Computed values

According to r²SCAN, monoclinic Ag₂AsS₂ (Pc, No. 7) has a minimum As–S interatomic distance of 2.22 Å and a minimum Ag–S interatomic distance of 2.40 Å. At the r²SCAN level, orthorhombic ZnCa₂O₃ (Cmc2₁, No. 36) shows a single-crystal elastic constant C44 of 59.5 GPa, a single-crystal elastic constant C55 of 53.7 GPa and a single-crystal elastic constant C66 of 15.3 GPa.